GeSiP₂(010) slab (space group Cm), 3.5 Å film by DFT-LDA -> ionization energy 5.1 eV
3R-MoSe₂, two-dimensional (2D) nanosheet, 3 layers by HSE06@PBE (remark: doubtful) -> ionization energy 5.0 eV
InGaS₂ (space group R3m), two-dimensional (2D) nanosheet, 1 layer by HSE06@PBE (remark: doubtful) -> ionization energy 7.1 eV
Li₂O(111) slab (space group Fm3̄m), 10.5 Å film by RPBE -> ionization energy 3.7 eV